Relaxed structures from a DFT study of these cases:
- interstitial S in Ni2Al3 (P-3m1); S takes a site of Ni and pushes that atom out
- a neutral Al vacancy in Ni2Al3 (P-3m1); the lowest of the inequivalent Al sites
- S trapped at a vacancy of Al in Ni2Al3 (P-3m1); the lowest of the inequivalent Al sites
- a neutral Ni vacancy in Ni2Al3 (P-3m1)
- S trapped at a vacancy of Ni in Ni2Al3 (P-3m1)
- S migration by the interstitial mechanism in Ni2Al3 (P-3m1); at rest S takes a site of Ni and pushes that atom out

They can include metastable forms, forms that only their symmetry keeps from distorting, and reference structures, such as a clean host or a free molecule. Many lattices were held, and may come from another functional. Learned potentials proposed many of the starting structures, and made any amorphous part.

A supercell (54 Al, 36 Ni and 1 S atoms), relaxed in r2SCAN:
91
Lattice="-6.0015 3.465 -9.7319 -6.0015 -3.465 9.7319 0 6.93 9.7319" pbc="T T T"
Al -6.019 3.412 -4.697
Ni -8.028 2.289 -4.152
Ni -5.989 5.768 -4.197
Ni -4.002 2.231 -4.082
Al -10.009 1.159 -3.174
Al -8.031 4.6 -3.155
Al -5.998 8.122 -3.155
Al -1.989 1.135 -3.149
Al -3.949 4.591 -3.126
Al -7.998 2.315 -1.714
Al -4.002 2.304 -1.691
Al -5.965 5.755 -1.721
Ni -10.018 1.165 -0.783
Ni -5.994 1.161 -0.721
Ni -2.005 1.157 -0.722
Ni -7.988 4.62 -0.728
Ni -3.997 4.619 -0.691
Ni -5.994 8.075 -0.727
Al -6.002 3.465 0.008
Al -2.009 3.471 -0.002
Al -7.991 6.925 -0.001
Al -4.001 6.933 0.009
Ni -4 2.303 0.722
Ni -6.002 5.776 0.716
Ni -8.012 2.265 0.751
Al -10.04 1.178 1.539
Al -2.057 1.091 1.681
Al -5.919 1.169 1.691
Al -8 4.625 1.702
Al -4 4.621 1.719
Al -6.004 8.082 1.703
Ni -7.935 -0.037 2.347
Al -0.349 2.512 3.019
Al -4 2.315 3.168
Al -7.947 2.36 3.182
Al -6.001 5.775 3.154
Al -4.015 9.169 3.183
S -10.477 1.43 3.773
Ni -6.067 1.129 4.138
Ni -2.008 1.156 4.16
Ni -8.012 4.585 4.154
Ni -3.997 4.618 4.157
Ni -5.975 8.112 4.154
Al -4.013 0.005 4.85
Al -7.989 6.923 4.845
Al -5.974 3.468 4.878
Al -2.025 3.48 4.92
Al -3.99 6.905 4.878
Al -8.04 0.023 4.975
Al -9.965 3.508 5.035
Ni -5.997 -1.157 5.584
Ni -4.001 2.305 5.59
Ni -7.934 2.351 5.65
Ni -9.996 5.809 5.58
Ni -6.004 5.777 5.575
Ni -1.995 5.778 5.59
Al -5.979 1.156 6.583
Al -4.008 4.625 6.58
Al -7.966 4.655 6.594
Al -6.013 8.039 6.594
Al -6.018 -1.145 7.994
Al -7.997 2.317 8.041
Al -4.003 2.317 8.023
Al -10.004 5.77 8.018
Al -5.977 5.762 8.03
Al -2.006 5.775 8.023
Ni -6.004 1.16 9.01
Ni -8.002 4.613 9.011
Ni -3.994 4.618 9.017
Al -7.994 6.927 9.595
Al -4 0.012 9.703
Al -5.989 3.471 9.718
Al -3.999 6.918 9.718
Al -0.009 6.926 9.704
Ni -6.028 -1.138 10.392
Ni -3.983 2.311 10.437
Ni -1.991 5.761 10.437
Ni -7.994 2.315 10.454
Ni -9.968 5.809 10.484
Ni -6.025 5.79 10.455
Al -5.974 1.237 11.413
Al -7.972 4.544 11.423
Al -3.983 4.611 11.435
Al -8.005 2.307 12.899
Al -3.989 2.299 12.891
Al -5.936 5.738 12.902
Al -1.984 5.772 12.892
Ni -6.005 1.162 13.892
Ni -3.991 4.615 13.869
Ni -8.012 4.691 13.87
Al -6.011 3.474 14.581

A supercell (54 Al, 36 Ni and 1 S atoms), relaxed in r2SCAN:
91
Lattice="-6.0015 3.465 -9.7319 -6.0015 -3.465 9.7319 0 6.93 9.7319" pbc="T T T"
Al -6 3.467 -4.881
Ni -7.997 2.32 -4.161
Ni -6.02 5.77 -4.176
Ni -3.995 2.314 -4.149
Al -10.003 1.159 -3.152
Al -5.986 1.16 -3.153
Al -8.003 4.621 -3.193
Al -4.007 4.625 -3.158
Al -5.988 8.076 -3.162
Al -2.007 1.162 -3.135
Al -8.009 2.325 -1.722
Al -4.012 2.358 -1.716
Al -6.017 5.756 -1.721
Ni -10.014 1.152 -0.711
Ni -6.023 1.162 -0.742
Ni -1.995 1.151 -0.651
Ni -8.002 4.61 -0.723
Ni -4.008 4.62 -0.711
Ni -6.004 8.067 -0.725
Al -9.999 3.456 0.002
Al -5.994 3.461 0.01
Al -7.999 6.906 -0.01
Al -6.013 10.357 0.034
Ni -7.994 2.307 0.708
Ni -6.003 5.771 0.707
Ni -3.999 2.269 0.754
Al -9.962 1.131 1.706
Al -6.061 1.151 1.697
Al -8 4.614 1.705
Al -4 4.704 1.701
Al -5.955 8.055 1.69
S -1.875 2.061 1.885
Al -3.465 0.251 2.08
Al -8 2.328 3.166
Al -11.828 2.394 3.181
Al -4.217 2.497 3.215
Al -9.976 5.76 3.171
Al -6.019 5.771 3.162
Al -7.893 9.034 3.18
Ni -2.05 1.141 4.045
Ni -9.989 1.153 4.151
Ni -6.023 1.158 4.166
Ni -8.001 4.621 4.154
Ni -4.014 4.652 4.162
Ni -5.972 8.065 4.163
Al -8.002 -0.002 4.874
Al -4.006 0.003 4.896
Al -9.986 3.474 4.917
Al -2.003 3.485 4.887
Al -8 6.916 4.917
Al -3.985 6.94 4.88
Al -6.033 3.48 4.962
Ni -6.003 -1.157 5.59
Ni -8.016 2.309 5.596
Ni -3.995 2.319 5.576
Ni -10.006 5.776 5.592
Ni -5.998 5.784 5.584
Ni -1.991 5.792 5.592
Al -6.004 1.144 6.587
Al -8.029 4.631 6.577
Al -3.997 4.636 6.582
Al -5.992 -1.169 8.026
Al -8 2.345 8.008
Al -3.991 2.289 8.004
Al -6.057 5.74 7.999
Al -1.948 5.733 8.014
Al -10.016 5.785 8.026
Ni -5.988 1.159 9.017
Ni -8.008 4.622 9.014
Ni -4.007 4.572 8.983
Al -4.028 6.89 9.325
Al -7.997 0.069 9.574
Al -10.004 3.471 9.707
Al -6.006 3.473 9.702
Al -8.001 6.924 9.712
Ni -8.001 2.331 10.439
Ni -3.996 2.298 10.434
Ni -2.07 5.719 10.438
Ni -9.993 5.77 10.447
Ni -5.947 5.8 10.447
Ni -5.993 -1.162 10.45
Al -5.985 1.229 11.436
Al -4.026 4.528 11.424
Al -7.984 4.628 11.438
Al -7.996 2.324 12.893
Al -9.985 5.762 12.89
Al -5.998 5.768 12.895
Ni -5.987 1.164 13.881
Ni -7.987 4.624 13.884
Ni -3.995 4.615 13.884
Al -5.994 3.469 14.602

A supercell (54 Al, 36 Ni and 1 S atoms), relaxed in r2SCAN:
91
Lattice="-6.0015 3.465 -9.7319 -6.0015 -3.465 9.7319 0 6.93 9.7319" pbc="T T T"
Al -5.979 3.483 -4.883
Ni -7.998 2.35 -4.171
Ni -4 2.31 -4.154
Ni -5.968 5.789 -4.14
Al -6.011 1.167 -3.166
Al -2.002 1.153 -3.156
Al -7.988 4.635 -3.178
Al -10.01 1.189 -3.143
Al -3.99 4.601 -3.135
Al -5.99 8.104 -3.135
Al -8.027 2.333 -1.723
Al -4.024 2.31 -1.731
Al -5.999 5.775 -1.71
Ni -6.056 1.156 -0.755
Ni -2.028 1.132 -0.726
Ni -10.039 1.172 -0.695
Ni -8.014 4.617 -0.723
Ni -4.013 4.609 -0.705
Ni -6.002 8.085 -0.711
Al -2.036 3.454 -0.063
Al -10.009 3.474 0.035
Al -6.032 3.47 -0.015
Al -7.995 6.907 -0.02
Al -4.004 6.926 -0.01
Ni -8.005 2.308 0.707
Ni -4.11 2.27 0.667
Ni -6.004 5.771 0.712
Al -2.483 0.795 1.647
Al -9.909 1.083 1.702
Al -6.038 1.111 1.686
Al -7.994 4.622 1.708
Al -4.012 4.637 1.703
Al -5.982 8.065 1.704
S -1.517 2.621 2.43
Al -7.985 2.338 3.168
Al -4.176 2.367 3.152
Al -11.457 2.543 3.222
Al -9.946 5.787 3.18
Al -6.004 5.774 3.159
Al -7.986 9.122 3.165
Ni -2.018 1.151 4.098
Ni -9.932 1.143 4.182
Ni -6.026 1.155 4.163
Ni -7.989 4.631 4.162
Ni -4.01 4.624 4.152
Ni -5.993 8.084 4.15
Al -4.004 0.011 4.83
Al -7.985 -0.018 4.885
Al -6.009 3.471 4.92
Al -1.973 3.492 4.927
Al -7.99 6.942 4.906
Al -3.996 6.931 4.875
Al -9.935 3.513 5.078
Ni -5.993 -1.146 5.589
Ni -7.983 2.298 5.605
Ni -3.987 2.317 5.562
Ni -9.976 5.823 5.621
Ni -5.995 5.779 5.58
Ni -1.985 5.78 5.572
Al -5.988 1.143 6.591
Al -7.982 4.644 6.596
Al -4.005 4.625 6.575
Al -6.02 -1.16 8.043
Al -8.003 2.317 8.023
Al -3.997 2.292 8.007
Al -10.009 5.79 8.033
Al -6.033 5.769 8.002
Al -1.988 5.756 8.001
Ni -6.014 1.146 9.035
Ni -8.01 4.617 9.018
Ni -4 4.598 8.993
Al -4.075 6.895 9.517
Al -6.003 3.475 9.677
Al -8.019 6.926 9.693
Al -0.027 6.92 9.751
Ni -8.001 2.32 10.446
Ni -3.988 2.331 10.435
Ni -2.025 5.708 10.416
Ni -10.007 5.767 10.448
Ni -6.018 5.769 10.435
Ni -5.987 -1.142 10.498
Al -5.963 1.334 11.446
Al -8.001 4.622 11.439
Al -4.034 4.621 11.43
Al -8.011 2.328 12.894
Al -9.996 5.749 12.894
Al -6.007 5.77 12.889
Ni -5.912 1.23 13.931
Ni -7.997 4.62 13.886
Ni -3.998 4.621 13.891
Al -5.991 3.495 14.613

A supercell (54 Al, 36 Ni and 1 S atoms), relaxed in r2SCAN:
91
Lattice="-6.0015 3.465 -9.7319 -6.0015 -3.465 9.7319 0 6.93 9.7319" pbc="T T T"
Al -6.01 3.46 -4.696
Ni -8.023 2.301 -4.158
Ni -4 2.238 -4.083
Ni -6.035 5.83 -4.079
Al -10.002 1.153 -3.2
Al -4.001 4.533 -3.137
Al -7.988 2.313 -1.737
Al -4 2.292 -1.677
Al -6.047 5.739 -1.672
Ni -10.002 1.16 -0.829
Ni -5.997 1.15 -0.709
Ni -2.002 1.15 -0.709
Ni -7.997 4.621 -0.721
Ni -4 4.649 -0.703
Ni -5.96 8.062 -0.731
Al -5.986 3.465 0.005
Al -2.014 3.465 0.005
Al -4 6.921 0.097
Ni -7.989 2.321 0.681
Ni -4 2.292 0.737
Ni -6.015 5.773 0.741
Al -10.001 1.175 1.42
Al -5.992 1.129 1.699
Al -2.009 1.129 1.7
Al -8.019 4.645 1.696
Al -4 4.607 1.723
Al -6.027 8.091 1.705
Al -7.863 2.387 3.114
Al -0.139 2.387 3.114
Al -4 9.115 3.147
Al -4.001 2.308 3.161
Al -6 5.785 3.158
S -10.004 1.225 3.595
Ni -8.007 4.591 4.137
Ni -6.051 1.155 4.156
Ni -1.951 1.155 4.156
Ni -4.001 4.624 4.158
Ni -5.974 8.127 4.162
Al -4.001 0.007 4.841
Al -10.002 3.479 4.836
Al -7.998 6.93 4.838
Al -5.976 3.474 4.889
Al -2.026 3.475 4.889
Al -4.001 6.902 4.894
Al -7.994 -0.005 5.036
Ni -5.98 -1.164 5.573
Ni -4.001 2.297 5.572
Ni -10.002 5.759 5.585
Ni -6.012 5.778 5.577
Ni -1.99 5.778 5.577
Ni -7.968 2.365 5.653
Al -5.96 1.156 6.584
Al -2.041 1.156 6.584
Al -4.001 4.622 6.58
Al -7.953 4.674 6.567
Al -0.048 4.674 6.567
Al -6.013 8.044 6.594
Al -1.987 8.044 6.594
Ni -10.002 3.426 7.27
Al -6.014 -1.152 7.995
Al -4.001 2.333 8.026
Al -10.002 5.82 8.021
Al -5.989 5.76 8.033
Al -2.011 5.761 8.033
Al -7.955 2.273 8.061
Ni -6.005 1.156 9.011
Ni -8.041 4.597 9.001
Ni -4 4.621 9.021
Al -4 0.018 9.678
Al -6.003 3.47 9.733
Al -1.997 3.471 9.733
Al -7.989 6.92 9.687
Al -4 6.924 9.719
Al -0.011 6.92 9.688
Ni -6.012 -1.144 10.413
Ni -4 2.31 10.439
Ni -5.999 5.774 10.45
Ni -2.001 5.774 10.45
Ni -7.987 2.308 10.473
Ni -10.002 5.781 10.451
Al -5.983 1.18 11.428
Al -7.974 4.626 11.436
Al -4 4.618 11.44
Al -8.004 2.319 12.89
Al -4 2.321 12.884
Al -6.017 5.776 12.894
Al -1.984 5.776 12.894
Ni -5.996 1.126 13.869
Ni -4 4.625 13.86
Ni -8.029 4.662 13.894
Al -6.005 3.465 14.569

A supercell (53 Al, 36 Ni and 1 S atoms), relaxed in r2SCAN:
90
Lattice="-6.0015 3.465 -9.7319 -6.0015 -3.465 9.7319 0 6.93 9.7319" pbc="T T T"
Al -5.996 3.462 -9.724
Al -5.989 3.457 -4.845
Ni -8.003 2.31 -4.154
Ni -6.002 5.776 -4.154
Ni -3.936 2.272 -4.126
Al -9.995 1.14 -3.157
Al -6.011 1.139 -3.157
Al -8.003 4.621 -3.157
Al -3.992 4.636 -3.157
Al -5.984 8.085 -3.157
S -2.001 1.154 -3.14
Al -8.003 2.311 -1.713
Al -4.066 2.347 -1.703
Al -6.003 5.775 -1.713
Ni -2.002 1.155 -0.775
Ni -10.004 1.156 -0.716
Ni -6.003 1.156 -0.716
Ni -8.003 4.62 -0.72
Ni -4.002 4.62 -0.716
Ni -6.003 8.085 -0.716
Al -8.003 0 0.003
Al -4.008 -0.003 0.008
Al -9.994 3.471 0.02
Al -6.013 3.471 0.02
Al -2.001 3.473 0.008
Al -8.003 6.919 0.02
Al -4.002 6.931 0.003
Ni -8.003 2.308 0.714
Ni -3.992 2.305 0.697
Ni -6 5.777 0.714
Al -10.006 1.155 1.71
Al -6 1.155 1.71
Al -2.001 1.156 1.689
Al -8.002 4.62 1.701
Al -4 4.619 1.71
Al -6.003 8.088 1.71
Al -8.003 2.332 3.144
Al -6.021 5.764 3.144
Al -3.986 2.301 3.15
Ni -10.011 1.157 4.148
Ni -5.995 1.157 4.148
Ni -8.002 4.62 4.144
Ni -4 4.613 4.149
Ni -6.007 8.091 4.148
Ni -2.002 1.156 4.152
Al -8.003 0.057 4.771
Al -4.051 6.902 4.771
Al -4.016 -0.007 4.887
Al -10.003 3.465 4.865
Al -6.003 3.465 4.865
Al -2.002 3.482 4.887
Al -8.003 6.93 4.865
Ni -6.069 -1.193 5.606
Ni -8.002 2.319 5.579
Ni -4.003 2.311 5.578
Ni -9.996 5.771 5.579
Ni -6.009 5.771 5.579
Ni -2.001 5.853 5.606
Al -6.011 1.171 6.575
Al -8.003 4.62 6.577
Al -4.02 4.62 6.575
Al -5.939 -1.117 8.029
Al -8.003 2.321 8.028
Al -4.002 2.31 8.019
Al -2.001 5.701 8.03
Al -9.995 5.77 8.028
Al -6.011 5.77 8.028
Ni -6.002 1.155 9.016
Ni -8.003 4.62 9.02
Ni -4.002 4.62 9.016
Al -6.003 3.465 9.736
Ni -6.012 -1.16 10.429
Ni -4.004 2.311 10.447
Ni -2.001 5.787 10.429
Ni -8.003 2.319 10.457
Ni -9.996 5.771 10.457
Ni -6.01 5.771 10.457
Al -6.004 1.153 11.442
Al -4.001 4.623 11.442
Al -8.003 4.621 11.451
Al -6.018 -1.164 12.882
Al -8.003 2.29 12.89
Al -3.982 2.299 12.876
Al -10.021 5.786 12.89
Al -5.985 5.786 12.89
Al -2.002 5.794 12.882
Ni -6.005 1.148 13.88
Ni -8.003 4.621 13.929
Ni -3.997 4.627 13.88
Al -5.952 3.436 14.503

A supercell (54 Al, 35 Ni and 1 S atoms), relaxed in r2SCAN:
90
Lattice="-6.0015 3.465 -9.7319 -6.0015 -3.465 9.7319 0 6.93 9.7319" pbc="T T T"
Al -6.004 3.466 -5.039
Ni -7.952 2.311 -4.159
Ni -5.978 5.732 -4.159
S -4.002 2.311 -3.559
Al -10.004 1.165 -3.16
Al -7.994 4.616 -3.16
Al -6.01 8.081 -3.16
Al -8.011 2.332 -1.703
Al -6.025 5.772 -1.703
Al -4.003 2.311 -1.399
Ni -6.017 1.148 -0.684
Ni -1.988 1.148 -0.685
Ni -10.004 1.166 -0.732
Ni -8.002 4.621 -0.716
Ni -4.003 4.637 -0.685
Ni -6.011 8.081 -0.732
Al -4.003 -0.014 0.053
Al -6.016 3.474 0.054
Al -1.989 3.474 0.053
Ni -8.009 2.309 0.715
Ni -6.004 5.782 0.715
Ni -4.003 2.311 0.838
Al -6.015 1.149 1.734
Al -1.99 1.149 1.734
Al -10.004 1.151 1.689
Al -8.022 4.632 1.702
Al -4.002 4.635 1.734
Al -5.999 8.089 1.689
Al -7.988 2.348 3.141
Al -6.027 5.744 3.141
Al -4.002 2.311 3.196
Ni -10.004 1.226 4.09
Ni -6.062 8.051 4.091
Ni -5.986 1.166 4.155
Ni -2.019 1.166 4.155
Ni -7.994 4.616 4.155
Ni -4.002 4.601 4.155
Al -8.002 0.002 4.692
Al -4.002 6.929 4.692
Al -10.004 3.494 4.848
Al -8.027 6.917 4.848
Al -4.002 -0.007 4.895
Al -6.01 3.47 4.894
Al -1.994 3.47 4.895
Ni -6.053 -1.154 5.572
Ni -8.029 2.266 5.573
Ni -4.002 2.311 5.599
Ni -10.003 5.776 5.577
Ni -5.977 5.82 5.573
Ni -2.026 5.82 5.572
Al -6.012 1.151 6.571
Al -10.004 1.281 6.602
Al -7.995 4.616 6.572
Al -4.002 4.631 6.571
Al -6.112 8.023 6.603
Al -5.996 -1.133 8.029
Al -7.981 2.307 8.029
Al -4.002 2.311 8.019
Al -10.004 5.776 8.01
Al -5.988 5.759 8.029
Al -2.016 5.759 8.029
Ni -6.004 1.155 9.016
Ni -7.995 4.616 9
Ni -4.002 4.622 9.016
Al -4.002 0.003 9.727
Al -10.004 3.477 9.728
Al -6.001 3.465 9.728
Al -2.003 3.465 9.727
Al -11.995 6.926 9.727
Al -8.013 6.925 9.728
Ni -5.998 -1.156 10.447
Ni -8.002 2.317 10.447
Ni -4.002 2.311 10.443
Ni -10.004 5.776 10.425
Ni -6.007 5.772 10.447
Ni -1.997 5.773 10.447
Al -5.983 1.167 11.433
Al -8.008 4.623 11.421
Al -4.002 4.599 11.434
Al -6.018 -1.117 12.872
Al -7.978 2.279 12.873
Al -4.002 2.311 12.886
Al -10.004 5.776 12.861
Al -5.963 5.77 12.873
Al -2.041 5.77 12.873
Ni -7.942 4.586 13.823
Ni -6.011 1.151 13.886
Ni -4.002 4.631 13.886
Al -5.977 3.451 14.58
Al -7.895 4.558 16.334
